Within r2SCAN-D4//ωB97X-D3(BJ), the gas-phase ligand exchange BCl3 + SiH2Cl2 → BHCl2 + SiHCl3 (remark: not checked against measurements) is found to have an activation enthalpy at 298 K (from separated reactants, singlet path) of 83.5 kJ/mol. Within r2SCAN-D4//ωB97X-D3(BJ), the gas-phase oxidative addition Rh(MeCp) + NH3 → RhH(MeCp)(NH2) (remark: the same calculation in ωB97M-V missed its lab check on activation energies) is found to have an activation enthalpy at 298 K (from separated reactants, singlet path) of -19.3 kJ/mol. Within PBE0-D3(BJ)//ωB97X-D3(BJ), the gas-phase reaction HCl + Si(NH2)3 → H + SiCl(NH2)3 (second reactant: a molecular model of a K centre, which is a threefold Si with an unpaired electron; surface modeled: silicon nitride) (remark: not checked against measurements) is found to have an activation enthalpy at 298 K (from separated reactants, doublet path) of 18.4 kJ/mol. Within ωB97M(2)//PBE0-D3(BJ), the gas-phase reaction ZrCp(NMe2)3 + NH3 → ZrCp(NH2)(NMe2)2 + HNMe2 (remark: not checked against measurements; the barrier from the reactants' complex may be much higher) is found to have an activation enthalpy at 298 K (one step, from separated reactants) of 24.6 kJ/mol. the gas-phase oxidative addition Mo(CO)5 + SiH2Cl2 → Mo(SiH2Cl)Cl(CO)5 was studied in ωB97M-V//ωB97X-D3(BJ) (remark: this method missed its lab check on activation energies), where its activation enthalpy at 298 K (from separated reactants, singlet path) equals 8.6 kJ/mol. the gas-phase reaction Mo(EtCp)2H2 + NH3 → Mo(EtCp)H2(NH2) + EtCpH was studied in PBE0-D3(BJ) (remark: not checked against measurements; the saddle lies below the separated products; the barrier from the reactants' complex may be much higher), where its activation enthalpy at 298 K (one step, from separated reactants) equals 187.7 kJ/mol and its activation entropy at 298 K and 1 bar (one step, from separated reactants) equals -154 J/(mol K). Within PBE0-D3(BJ), the gas-phase reaction Si(OMe)4 + HF → SiF(OMe)3 + MeOH (remark: not checked against measurements; the barrier from the reactants' complex may be much higher) is found to have an activation enthalpy at 298 K (one step, from separated reactants) of 51.3 kJ/mol and an activation entropy at 298 K and 1 bar (one step, from separated reactants) of -152 J/(mol K). the gas-phase abstraction Ir(EtCp)(chd) + H → Ir(cyclo[C(CH2CH2)CHCHCHCH])(chd) + H2 (chd: 1,3-cyclohexadiene) was studied in r2SCAN-D4//ωB97X-D3(BJ) (remark: the same calculation in ωB97M-V missed its lab check on activation energies), where its activation enthalpy at 298 K (from separated reactants, doublet path) equals 9.7 kJ/mol.